formula & space group & system & functional & remark & result \\
\hline
CaMg5Cu2 & Immm & (010) surface, 12.3 Å film & r2SCAN meta-GGA & doubtful & density of states within about 0.2 eV of the Fermi level 0.578 states/eV per atom \\
SrCuRhSb2 & P4/nmm & - & PET-OMAD-S (machine-learned potential) & - & volume 21.8 Å³ per atom \\
TaNi2Al3 & P4/mmm & neutral Ni vacancy, 24-atom cell, from the pure elements & SevenNet-0 (machine-learned potential) & - & defect formation energy 1.19 eV \\
Ca9Sn3O2 & P-3m1 & neutral O vacancy, 28-atom cell, from the pure elements & r2SCAN+D3(BJ)-ATM & doubtful: it includes the strain energy of another functional's geometry & defect formation energy 7.09 eV \\
2H-GaAs & - & Ti substituting for Ga (TiGa), 1 in 24 & GGA-PBEsol & doubtful: the moment doesn't fit the electron count, so bands are partly filled on this k-mesh & net spin moment of the cell 0.872 μB; largest spin moment on one atom 0.609 μB \\
TaCoAl & P-62m & - & MACE-MPA-0 (machine-learned potential) & - & volume 14.2 Å³ per atom \\
RuPS & P21/c & (100) surface, 5.3 Å film & r2SCAN meta-GGA & - & surface energy 1.33 J/m² \\
MgLaNi2P2 & P-3m1 & Zn substituting for Mg, 1 in 4 & optPBE-vdW & - & density of states within about 0.4 eV of the Fermi level 0.468 states/eV per atom \\
MoZr$_2$Si$_6$ & C222, no. 21 & - & DFT-LDA & - & density of states within about 0.4 eV of the Fermi level 0.294 states/eV per atom \\
FeAlCa$_6$O$_2$ & Fm-3m, no. 225 & - & LDA (VWN) & doubtful & net moment 0.22 μB per atom \\
SnSc$_3$N$_2$ & P6$_3$/mmc, no. 194 & P substituting for N (PN), 1 in 12 & GGA-PBEsol & - & substitution energy 2.35 eV \\
Co6NiCu3 & P3m1 & - & HSE06 hybrid DFT & - & energy of formation -0.01 eV per atom \\